Simulation summary

optB88-vdW predicts that Ni4PtAl5 in #123 (remark: doubtful: it includes the strain energy of another functional's geometry) has a ΔE_f of -0.70 eV per atom. r2SCAN gives CdZn2STe2 in I-4m2 (+3% uniaxial strain along [001]) an E_strained − E_unstrained of 3.043 meV atom⁻¹ and a uniaxial stress (tension positive) of 1.236 GPa. r²SCAN+D3(BJ)-ATM gives LuGa2Ge2 in #139 (fixed LaGa2Ge2 cell) a N(E) within ~0.2 eV of E_F of 0.353 states/eV per atom. HSE12s predicts that Zn7S2Se3Te2 in #160 has a volume per atom of 23.9 A^3/atom.